Computed values

We ran r2SCAN-D4/SMD//B3LYP-D4 on the reaction of the silicon oxynitride model cluster Si(NH₂)(OH)₂-OSiH₃ with H₃PO₄ in water to break the Si–O bond (microsolvated by 3 extra waters, 1 mol/L etchant, associative route) (remark: this method missed its lab check; in ωB97M-V/SMD it lies below a neighboring minimum, so is no barrier from that side) and found that its Gibbs energy of the second transition state relative to the separated reactants (H transfer, 25 °C) is 10.5 kJ/mol.
We ran ωB97M-V/SMD//B3LYP-D4 on the aqueous cleavage of the Mo-O bond of MoO2(OH)-OMoO2OH (a cluster model of MoO3) by Cl⁻ (3 further explicit waters, etchant at 1 mol/L, a path on which the metal first binds the new group) (remark: this method missed its lab check; the vibrations don't confirm a saddle; includes the metal's uptake of water; the metal may hold too few waters; forms with a further bridge, which can be much lower, were left out) and found that its Gibbs energy of the second transition state relative to the separated reactants (Mo-O breaks, 25 °C) is 23.6 kJ/mol.
We ran ωB97M-V/SMD//B3LYP-D4 on the aqueous cleavage of the Si-O bond of SiF2-O in the ring SiF2O(SiH2O) (a cluster model of strained SiO2) by water (extra explicit H2O: 3, medium: pure water, mechanism: associative) (remark: this method missed its lab check; in ωB97M-V/SMD it lies below a neighboring minimum, so is no barrier from that side) and found that its Gibbs energy of the second transition state relative to the separated reactants (H transfer, 25 °C) is -36.0 kJ/mol and its Gibbs energy of the third transition state relative to the separated reactants (Si-O breaks and H transfer, 25 °C) is -45.2 kJ/mol.
When the aqueous cleavage of the Si-F bond of Si(OH)F2-F by water (3 further explicit waters, in pure water, associative path) is calculated with ωB97M-V/SMD//B3LYP-D4 (remark: this method missed its lab check; in ωB97M-V/SMD it lies below a neighboring minimum, so is no barrier from that side), the Gibbs energy of the second transition state relative to the separated reactants (H transfer, 25 °C) is 6.3 kJ/mol.
We ran ωB97M-V/C-PCM//B3LYP-D4 on the wet chemical oxidation of the Ge-Te bond in GeTe (cluster model GeH₂(OH)-TeGeH₃) by aqueous H₂O₂ (reactants plus 3 explicit H2O, etchant conc. 1 M, multistep oxidative route) (remark: this method missed its lab check; in ωB97M-V/SMD it lies below a neighboring minimum, so is no barrier from that side) and found that its Gibbs energy of the second transition state relative to the separated reactants (2 H transfers, 25 °C) is -71.3 kJ/mol.
We ran ωB97M-V/SMD//B3LYP-D4 on aqueous Ta-O scission with H₂O₂ as the etching species (no O-O cleavage, TaO(OH)₂-OTaO(OH)₂ cluster for Ta₂O₅) (with 3 extra explicit water molecules and 1 M etchant, route where the new group first attaches to the metal) (remark: this method missed its lab check; in ωB97M-V/SMD it lies below a neighboring minimum, so is no barrier from that side; includes the metal's uptake of water; the metal may hold too few waters; forms with a further bridge, which can be much lower, were left out) and found that its Gibbs energy of the second transition state relative to the separated reactants (H transfer, 25 °C) is -59.1 kJ/mol.
When the aqueous cleavage of the Si-Si bond of SiH2(SiH3)-SiH3 (a cluster model of silicon) by F⁻ with NH4⁺ (3 further explicit waters, etchant at 1 mol/L, its parts already together, associative path) is calculated with r2SCAN-D4/SMD//B3LYP-D4 (remark: this method missed its lab check; no saddle was found, so a constrained structure stands in for it; in ωB97M-V/SMD it lies below a neighboring minimum, so is no barrier from that side), the Gibbs energy of the second transition state relative to the separated reactants (Si-Si breaks, 25 °C) is 105.4 kJ/mol.
We ran ωB97M-V/C-PCM//B3LYP-D4 on the aqueous cleavage of the Ge-O bond of Ge(OH)3-OSiH3 (a cluster model of SiGe's oxide) by HF (3 further explicit waters, etchant at 1 mol/L, associative path) (remark: this method missed its lab check; in ωB97M-V/SMD it lies below a neighboring minimum, so is no barrier from that side) and found that its Gibbs energy of the second transition state relative to the separated reactants (H transfer, 25 °C) is 17.0 kJ/mol.
We ran ωB97M-V/C-PCM//B3LYP-D4 on the aqueous cleavage of the Ge-F bond of Ge(OH)3-F by water (3 further explicit waters, in pure water, associative path) (remark: this method missed its lab check; in ωB97M-V/SMD it lies below a neighboring minimum, so is no barrier from that side) and found that its Gibbs energy of the second transition state relative to the separated reactants (H transfer, 25 °C) is 7.6 kJ/mol.
When the aqueous cleavage of the B-O bond of B(OH)2-OSi(OH)3 (a cluster model of borosilicate glass) by H3PO4 (2 further explicit waters, etchant at 1 mol/L, associative path) is calculated with LC-ωPBE-D3(BJ)/SMD//B3LYP-D4 (remark: this method missed its lab check; in ωB97M-V/SMD it lies below a neighboring minimum, so is no barrier from that side), the Gibbs energy of the second transition state relative to the separated reactants (H transfer, 25 °C) is 39.1 kJ/mol.
We ran ωB97M-V/C-PCM//B3LYP-D4 on H₃PO₄-mediated Si–N bond scission by water at the Si(NH₂)₂-NH unit of the Si(NH₂)₂NH(SiH₂NH)₂ ring (silicon nitride cluster model, aqueous phase) (microsolvated by 3 extra waters, 1 mol/L etchant, associative route) (remark: this method missed its lab check; in ωB97M-V/SMD it lies below a neighboring minimum, so is no barrier from that side) and found that its Gibbs energy of the second transition state relative to the separated reactants (2 H transfers, 25 °C) is 11.9 kJ/mol.
We ran ωB97M-V/C-PCM//B3LYP-D4 on Si nitride Si-N bond cleavage by HF + H₃O⁺ (SiF₃-NHSiH₃ cluster, water as solvent) (3 extra explicit H2O, [preassociated etchant] = 1 M, associative mechanism) (remark: this method missed its lab check; in ωB97M-V/SMD it lies below a neighboring minimum, so is no barrier from that side) and found that its Gibbs energy of the second transition state relative to the separated reactants (H transfer, 25 °C) is 41.4 kJ/mol.
When acid hydrolysis of the Si–C bond in the low-k organosilicate cluster model Si(CH₃)₂(OH)-CH₃ by aqueous H₃O⁺ (3 additional explicit water molecules, 1 M etchant, dissociative pathway) is calculated with ωB97M-V/C-PCM//B3LYP-D4 (remark: this method missed its lab check; in ωB97M-V/SMD it lies below a neighboring minimum, so is no barrier from that side; probably too high, as the hydronium must stay beside the bond), the Gibbs energy of the second transition state relative to the separated reactants (H transfer, 25 °C) is 109.5 kJ/mol.
When the aqueous cleavage of the Si-O bond of Si(OH)3-OB(OH)3⁻ (a cluster model of borosilicate glass) by HF with H3O⁺ (3 further explicit waters, etchant at 1 mol/L, its parts already together, associative path) is calculated with LC-ωPBE-D3(BJ)/SMD//B3LYP-D4 (remark: this method missed its lab check; in ωB97M-V/SMD it lies below a neighboring minimum, so is no barrier from that side), the Gibbs energy of the second transition state relative to the separated reactants (H transfer, 25 °C) is 0.3 kJ/mol and the Gibbs energy of the fourth transition state relative to the separated reactants (H transfer, 25 °C) is -2.3 kJ/mol.
We ran LC-ωPBE-D3(BJ)/SMD//B3LYP-D4 on the aqueous cleavage of the Si-O bond of SiF-O at a corner of the cube Si8O12, whose other corners bear H (a cluster model of SiO2) by water (extra explicit H2O: 3, medium: pure water, mechanism: associative) (remark: this method missed its lab check; in ωB97M-V/SMD it lies below a neighboring minimum, so is no barrier from that side) and found that its Gibbs energy of the second transition state relative to the separated reactants (H transfer, 25 °C) is 22.0 kJ/mol.
We ran r2SCAN-D4/SMD//B3LYP-D4 on the aqueous cleavage of the Si-Cl bond of SiH3-Cl by F⁻ (3 further explicit waters, etchant at 1 mol/L, associative path) (remark: this method missed its lab check; no saddle was found, so a constrained structure stands in for it) and found that its Gibbs energy of the second transition state relative to the separated reactants (Si-Cl breaks, 25 °C) is -10.0 kJ/mol.